Simulation summary

We ran HSE06@PBE on a (110) thin film of Y2Si2O7 (around 11 angstroms thick, outermost oxygen swapped out for selenium) and found that its theoretical smallest direct gap is 5.266 eV.

When CuAuTi2Si4 [P-4m2, no. 115] is calculated with PBEsol, the lattice constant a is 3.623 Å and the lattice constant c is 8.639 Å.

We ran PBE on a neutral Sb-on-As antisite in Ga2AlAsSb2 [Imm2] (30-atom cell, from the pure elements) and found that its formation energy is 0.37 eV.

We ran r2SCAN on an indium dopant on a gold site in B2 ZnAu (dopant: In, 25%) and found that its lattice constant a is 3.206 Å, its mean distance from the doped site to its 8 nearest neighbours is 2.811 Å and its change in volume per atom is 5.252 %.

We ran LDA on a neutral gallium vacancy (site 2 of 5) in AlGa5As6 [P3m1, no. 156] (36-site supercell) and found that its theoretical gap between filled and empty levels is 0.000 eV.

We ran MACE-MPA-0 (machine-learned potential) on Al5Ni4Co [P4/m, no. 83] (remark: without LO-TO splitting) and found that its highest zone-center phonon frequency is 344 cm-1.

We ran LDA on GeSiO4(110) surface [C2221, no. 20] (5.1 Å thick) (remark: doubtful: it includes the strain energy of another functional's geometry) and found that its surface energy is 0.65 J/m2.

We ran PBE on a (100) film of Ni2GeSi (about 9 Å thick, with Pd for the outermost Ge) and found that its density of states within about 0.2 eV of the Fermi level is 0.492 states/eV per atom.